| formula | symmetry | system | theory | result |
|---|---|---|---|---|
| Ru4CoNi3 | Imm2, no. 44 | at 20 GPa | DFT (PBEsol) | longest distance from Ru to its first shell of neighbours 2.563 Å; change in volume -5.883 % |
| Cd3Hg3SSe5 | P3m1, no. 156 | - | DFT (PBEsol) | lowest optical phonon at the zone centre (negative if imaginary) 15.48 cm⁻¹ |